Compound	Space group	System	Method	Remark	Result
AuPt3O6	Cmmm	-	r2SCAN	-	field gradient Vzz (Au) 19.5 ×10²¹ V/m²; field gradient's asymmetry (Au) 0.98; quadrupole coupling size (Au) 258 MHz; highest NQR line (Au) 148 MHz
In4IrRuSr2	Amm2	-	r2SCAN	-	quadrupole coupling size (Ir) 205 MHz; highest NQR line (Ir) 109 MHz
AlIrFeMn	F-43m	-	r2SCAN + spin-orbit coupling	-	orbital moments (spins along [1 −1 1], Mn) 0.037 μB; orbital moments (spins along [1 −1 1], Ir) -0.005 μB; orbital moments (spins along [110], Fe) 0.052 μB
IrCo	C2/m	Ir-193 Moessbauer spectrometry	r2SCAN	-	quadrupole splitting (Ir) -1.05 mm/s; field gradient Vzz (Ir) -6.52 ×10²¹ V/m²; field gradient's asymmetry (Ir) 0.54
OsY2KO6	P21/c	-	r2SCAN	-	field gradient Vzz (Os) -20.8 ×10²¹ V/m²; field gradient's asymmetry (Os) 0.50; quadrupole coupling size (Os) 433 MHz; highest NQR line (Os) 225 MHz
stannite HgCu2SiTe4	-	-	r2SCAN+rVV10	-	quadrupole coupling size (Hg) 64.7 MHz; highest NQR line (Hg) 32.3 MHz
CoLa3	Cmcm	-	r2SCAN	-	field gradient Vzz (Co) -4.95 ×10²¹ V/m²; field gradient's asymmetry (Co) 0.62; quadrupole coupling size (Co) 50.3 MHz; highest NQR line (Co) 10.3 MHz
I-43d Bi4Ge3O12(110) on P-3m1 SrMg2N2(10-11)	-	-	r2SCAN+rVV10	-	work of separation 1.51 J/m²; interface dipole 1.74 eV
pyrite-type PtAs2(100) on orthorhombic Zn2SnO4(001) [spinel (100)]	-	-	r2SCAN+rVV10 with HSE06 band edges	this method missed its lab check	conduction offset (film less substrate) 0.11 eV
C7H5NO5Sr	P-1	holes	r2SCAN + spin-orbit coupling	The holes are so heavy that they may hop rather than move in bands, which the calculation assumes	highest power factor over relaxation time (600 K) 6.4 ×10¹⁰ W/(m K² s); highest power factor over relaxation time (900 K) 6.7 ×10¹⁰ W/(m K² s)
SnHgTeO6	P-31c	-	r2SCAN	-	field gradient Vzz (Hg) -1.75 ×10²¹ V/m²; field gradient's asymmetry (Hg) 0.00; quadrupole coupling size (Hg) 16.3 MHz; highest NQR line (Hg) 8.17 MHz
IrYbGe3	I4mm	Ir-193 Moessbauer spectrometry	r2SCAN	-	quadrupole splitting (Ir) -0.76 mm/s; field gradient Vzz (Ir) -4.91 ×10²¹ V/m²; field gradient's asymmetry (Ir) 0.00
Ti3Fe8Pt	P3m1	-	r2SCAN	-	field gradient Vzz (Pt) -1.09 ×10²¹ V/m²; field gradient's asymmetry (Pt) 0.00
AgPtPdSc	Pmmm	-	r2SCAN	-	field gradient Vzz (Pt) -18.7 ×10²¹ V/m²; field gradient's asymmetry (Pt) 0.53
MnCr	Imma	-	r2SCAN + spin-orbit coupling	-	orbital moments (spins along c, Cr) -0.017 μB; orbital moments (spins along c, Mn) 0.008 μB; orbital moments (spins along b, Cr) -0.013 μB; orbital moments (spins along b, Mn) 0.005 μB
PuHCl3	P-1	-	r2SCAN+rVV10	-	magnetisation 0.50 T